First-principles data

Task: estimate the r2SCAN+rVV10 result for the etch step F2(g) → F (on a further Si and a further Si) + F (on the site's own Si), with the surface's Si-Si and Si-Ge parted (the first reaction of F2 near the Si-Ge back bond of (*Ge)2(*GeH)SiH; Ge in place of three of the site's Si neighbours) on H-terminated Si(100)-(2×1), one H per dimer atom (1.18 nm^2 surface supercell).
Answer: zero-point correction to the reaction energy (from the separated reactants to the product) 0.04 eV

Q: What does r2SCAN+rVV10 give for the etch step (*Ge)(*Si)SiCl2 + HCl(g) → (*Si)SiCl3 + *GeH (HCl breaking the Si-Ge back bond; once the site has reacted with 1 Cl2) on Si0.5Ge0.5(100)-2×1 capped with one Cl per dimer atom (1.22 nm^2 surface supercell) (remark: includes the strain of a crowded layer; one random arrangement of the alloy; other bonds change too)?
A: The zero-point correction to the reaction energy (from the separated reactants to the product) is 0.03 eV.

Q: What does r2SCAN+rVV10 give for the reaction O-H* + O-Si(SiCl3)Cl2* → (O)2Si(SiCl3)Cl* + HCl (later ligand exchange; following O-H* + Si2Cl6 → O-Si(SiCl3)Cl2* + HCl; the grafted Si is bonded to one O of the surface; SiCl3 = trichlorosilyl) on a-SiO2 surface, OH coverage 4.1 nm⁻² (periodic surface cell, 1.45 nm²) (remark: may be largely strain; one patch of a glass that a learned potential made)?
A: The zero-point correction to the reaction energy (to the separated products) is -0.13 eV.

Q: What does r2SCAN+rVV10 give for the reaction GeH3* → GeH2* + H* (decomposition of an adsorbed fragment; the group's H moves to a surface Si atom that is three or more bonds from its site, and its Ge atom bonds to a surface Si atom that is bonded to its site) at the two atoms of one dimer (Si-GeH3 and Si-H) on otherwise clean Si(001)-2×1, with one C atom in the nearest like top site that isn't bonded to the site (2.36 nm² cell) (remark: a bare dimer is flat rather than buckled in some state)?
A: The zero-point correction to the reaction energy is 0.01 eV.